Calculated properties

Formula & System & Functional & Remark & Thermochemical threshold at 0 K [eV] \\
\hline
gas-phase dissociative electron attachment e⁻ + IMe → C4H5N2⁻ (SMILES C[N+]1=[C-][N]C=C1) + CH3 & parent molecule: 1,3-dimethylimidazol-2-ylidene & ωB97M-V//ωB97X-D3(BJ) & not checked against measurements & 1.54 \\